DFT results

With ωB97M-V//ωB97X-D3(BJ), we obtain for the separation of gas-phase Ge(CF<sub>3</sub>) into neutral Ge and CF<sub>3</sub> fragments (remark: not checked against measurements; an atom's spin-orbit lowering may be too small) a ΔE<sub>diss</sub>(0 K) of 2.63 eV.
Calculations on the gas-phase dissociation VCl3(SMe) → VCl3 + SMe with B2GP-PLYP-D3(BJ)//ωB97X-D3(BJ) (remark: not checked against measurements) yield a ΔE<sub>diss</sub>(0 K) of 2.71 eV.
Calculations on the gas-phase dissociation GeMe3(NEt2) → GeMe3 + NEt2 with B2GP-PLYP-D3(BJ)//ωB97X-D3(BJ) (remark: not checked against measurements) yield a ΔE<sub>diss</sub>(0 K) of 3.25 eV.
Calculations on the splitting of CaCl(g) into atomic calcium and atomic chlorine with CCSD(T)//ωB97X-D3(BJ) (remark: not checked against measurements) yield a ΔE<sub>diss</sub>(0 K) of 4.09 eV.
With B2GP-PLYP-D3(BJ)//ωB97X-D3(BJ), we obtain for the gas-phase dissociation TiCp(OMe)2 → TiCp(OMe) + OCH3 (remark: not checked against measurements) a ΔE<sub>diss</sub>(0 K) of 4.48 eV.
With PBE0-D3(BJ)//ωB97X-D3(BJ), we obtain for the gas-phase dissociation Zr(OMe)3(SMe) → Zr(OMe)2(SMe) + OCH3 (remark: not checked against measurements) a ΔE<sub>diss</sub>(0 K) of 4.71 eV.
With r2SCAN-D4//ωB97X-D3(BJ), we obtain for AlH<sub>2</sub>(NCO) → AlH<sub>2</sub> + NCO (gas phase) (remark: not checked against measurements) a ΔE<sub>diss</sub>(0 K) of 5.15 eV.
With B2GP-PLYP-D3(BJ)//ωB97X-D3(BJ), we obtain for the gas-phase dissociation Zr(allyl)Cl3 → ZrCl3 + allyl (remark: not checked against measurements) a ΔE<sub>diss</sub>(0 K) of 2.85 eV.
With r2SCAN-D4//ωB97X-D3(BJ), we obtain for Bi(SiH<sub>3</sub>)<sub>3</sub> → Bi(SiH<sub>3</sub>)<sub>2</sub> + SiH<sub>3</sub> (gas phase) (remark: not checked against measurements) a ΔE<sub>diss</sub>(0 K) of 2.12 eV.
Calculations on C<sub>2</sub>F<sub>3</sub>Br → CFBr + CF<sub>2</sub> (gas phase) (parent molecule: bromotrifluoroethylene) with B2GP-PLYP-D3(BJ)//ωB97X-D3(BJ) (remark: not checked against measurements) yield a ΔE<sub>diss</sub>(0 K) of 3.68 eV.
With CCSD(T)//ωB97X-D3(BJ), we obtain for the gas-phase dissociation NiOF → NiF + O (remark: not checked against measurements; some of this molecule's thresholds have a large triples correction) a ΔE<sub>diss</sub>(0 K) of 4.16 eV.
With B2GP-PLYP-D3(BJ)//ωB97X-D3(BJ), we obtain for the reaction AlCl₃(AsH₃)(g) → AlCl₃(g) + AsH₃(g) (remark: not checked against measurements) a ΔE<sub>diss</sub>(0 K) of 0.71 eV.
Calculations on the splitting of AlH(g) into atomic aluminum and atomic hydrogen with r2SCAN-D4//ωB97X-D3(BJ) (remark: not checked against measurements) yield a ΔE<sub>diss</sub>(0 K) of 2.90 eV.
With r2SCAN-D4//ωB97X-D3(BJ), we obtain for the vapor-phase elimination of atomic H from SnH<sub>2</sub>F<sub>2</sub> to give SnHF<sub>2</sub> (remark: not checked against measurements) a ΔE<sub>diss</sub>(0 K) of 2.93 eV.
With CCSD(T)//ωB97X-D3(BJ), we obtain for the gas-phase dissociation MoO(Me-amd) → MoO + Me-amd (Me-amd: N,N'-dimethylacetamidinato) (remark: not checked against measurements; some of this molecule's thresholds have a large triples correction) a ΔE<sub>diss</sub>(0 K) of 4.70 eV.
With r2SCAN-D4//ωB97X-D3(BJ), we obtain for the vapor-phase elimination of atomic F from ReF<sub>3</sub> to give ReF<sub>2</sub> (remark: not checked against measurements) a ΔE<sub>diss</sub>(0 K) of 4.90 eV.